Computed values

Within EAM (force field), Fe2Ni5Pd5 (space group Pmmm) (Pmmm order with 33% unlike pairs) is found to have a total energy with respect to the Pmmm configuration with 67% unlike-atom pairs of -12.53 meV per atom.